DFT results

At the LDA level, monoclinic ordered ZnAl₀.₅In₀.₅NO in Pc, monoclinic shows a ΔHf of -1.31 eV per atom. According to HSE06, monoclinic ordered Ge₀.₇₅Si₀.₂₅ in P2₁/m, monoclinic has a ΔHf of 0.02 eV per atom. At the PBEsol level, monoclinic Cd₆SSe₄Te in C2, monoclinic shows a ΔHf of -0.54 eV per atom. At the SCAN+rVV10 level, BaSrIn2P2 in Imma (remark: doubtful: it includes the strain energy of another functional's geometry) shows a ΔHf of -0.84 eV per atom. At the PBEsol level, cubic NbNi₅ in F4̄3m, cubic shows a ΔHf of -0.22 eV per atom. According to SG4, orthorhombic Mg₅Zr₂Ta₂ in Immm, orthorhombic has a ΔHf of 0.13 eV per atom. According to HSE06, hexagonal LuLi₄Ag in P6/mmm, hexagonal has a ΔHf of 0.01 eV per atom. At the r2SCAN level, hexagonal BaNiO₃ in P6₃mc, hexagonal (remark: doubtful) shows a ΔHf of -1.98 eV per atom. At the r2SCAN level, tetragonal ordered FeGa₀.₂Al₀.₈ in P4/mmm, tetragonal (remark: doubtful: it relaxed to a cell whose proportions differ from the given one's by over 8%) shows a ΔHf of -0.11 eV per atom. At the BEEF-vdW level, monoclinic Nb₃VMo₂Al₂ in C2, monoclinic shows a ΔHf of -0.20 eV per atom. According to r2SCAN, hexagonal Ba₂CuZn in P6₃/mmc, hexagonal has a ΔHf of -0.12 eV per atom. At the HSE06 level, monoclinic MnNiV₂O₇ in C2, monoclinic (remark: not the ground state; doubtful: it relaxed to a cell whose proportions differ from the given one's by over 8%) shows a ΔHf of -2.21 eV per atom. At the HSE06 level, Zr3IrNi2Zn3 in P-62m (remark: doubtful: it includes the strain energy of another functional's geometry) shows a ΔHf of -0.48 eV per atom. According to HSE06, tetragonal NiAuIn₄ in P4/mmm, tetragonal (remark: doubtful: it includes the strain energy of another functional's geometry) has a ΔHf of -0.24 eV per atom. At the r2SCAN+SOC level, tetragonal ordered IrIn₀.₂Al₀.₈ in P4/mmm, tetragonal (remark: doubtful: it includes the strain energy of another functional's geometry) shows a ΔHf of -0.84 eV per atom. At the LDA level, rhombohedral Ti₃Nb₂Al₂C₃ in R3m, rhombohedral (remark: doubtful: it includes the strain energy of another functional's geometry) shows a ΔHf of -0.73 eV per atom. At the r2SCAN+rVV10 level, orthorhombic K₂CuNbSe₄ in Fddd, orthorhombic shows a ΔHf of -1.09 eV per atom. According to r2SCAN, tetragonal Ta₅Mo₄Co in P4/mmm, tetragonal has a ΔHf of -0.15 eV per atom. At the LDA level, tetragonal CsIn₃ in I4̄m2, tetragonal (remark: doubtful: it includes the strain energy of another functional's geometry) shows a ΔHf of -0.26 eV per atom. At the HSE06 level, tetragonal Co₂ZnAl₃ in P4/mmm, tetragonal (remark: doubtful: it includes the strain energy of another functional's geometry) shows a ΔHf of -0.33 eV per atom. According to PET-OMAD-S (machine-learned potential), Ba2Sr2Ca3 in P-1 has a ΔHf of 0.03 eV per atom. At the PBEsol level, monoclinic YSc₂Hf₃CN₅ in Cm, monoclinic shows a ΔHf of -1.87 eV per atom. According to MACE-MPA-0 (machine-learned potential), orthorhombic SrPtIn in Pnma, orthorhombic has a ΔHf of -0.78 eV per atom. At the PBEsol level, cubic RuSn in Pm3̄m, cubic shows a ΔHf of -0.11 eV per atom. According to HSE06, tetragonal HfPdCu in P4/mmm, tetragonal (remark: doubtful: it includes the strain energy of another functional's geometry) has a ΔHf of -0.61 eV per atom. According to r2SCAN+D4, orthorhombic In₃P₂As in Pmm2, orthorhombic (remark: doubtful: it includes the strain energy of another functional's geometry) has a ΔHf of -0.36 eV per atom. At the r2SCAN level, monoclinic ordered Zr₁.₅Ti₁.₅Sn in Pm, monoclinic shows a ΔHf of -0.32 eV per atom. At the BEEF-vdW level, VRu3Te6 in R-3 shows a ΔHf of -0.18 eV per atom. According to r2SCAN+rVV10, tetragonal VNi₂Zn in P4/mmm, tetragonal has a ΔHf of -0.23 eV per atom. At the BEEF-vdW level, tetragonal SrGaAlSe₄ in P4/nbm, tetragonal (remark: doubtful: it includes the strain energy of another functional's geometry) shows a ΔHf of -1.18 eV per atom. At the PET-MAD-S 1.6 (machine-learned potential) level, a 2D form of monoclinic TaW₂SnS₈ in Cm, monoclinic (1 layer thick) (remark: doubtful: it includes the strain energy of another functional's geometry) shows a ΔHf of -0.76 eV per atom. At the PBEsol level, hexagonal Au₂Sb in P6₃/mmc, hexagonal shows a ΔHf of 0.01 eV per atom.